DFT results

r²SCAN+rVV10 run on adsorbate-free W(110), surface W atom (bonded to 10 W, and to Cl and Ti of the adsorbate; 0.1 Å above the adsorbate-free surface's top heavy atom; one of 2 alike) beside the adsorbed product of the step TiCl2* → TiCl* + Cl* (earlier: TiCl4 dissociates at its bond to Cl, then the fragment gives Cl to the face), coverage 0.88 per nm² (remark: the product may have lower forms) finished: shortest W–W bond = 2.68 Å, W-W bond length (max) = 3.20 Å, W–Cl bond length to the adsorbate = 2.49 Å, W–Ti bond length to the adsorbate = 2.99 Å